DFT results

[the study of adsorption in the RPA (on RPBE's orbitals and r²SCAN+rVV10's structures)] (100) ordered Hg₀.₇₅Cd₀.₂₅Te surface [P4̄3m], sites: 1: E_ads(O) from the RPA = 1.95 eV, E_ads(S) from the RPA = 0.69 eV, E_ads(O) − E_ads(S) (RPA) = 1.26 eV
[RPA, on RPBE's structures] (100) rock-salt ZrC surface [Fm3̄m], sites: 1: E_ads(O) from the RPA = -0.22 eV
[RPA, on RPBE's structures] (001) CuHfGe surface [Pnma], sites: 1: E_ads(O) from the RPA = -2.59 eV
[RPA, on RPBE's structures] (010) GaHfGe surface [Cmcm], sites: 1: E_ads(O) from the RPA = -1.00 eV